Computed values

HSE06 predicts that SnPb4Se2STe2 in Amm2 (remark: doubtful: it includes the strain energy of another functional's geometry) has an energy of mixing from Pb4SnSe3Te2 and Pb4SnS3Te2 in the I4mm structure of 5.730 meV/atom.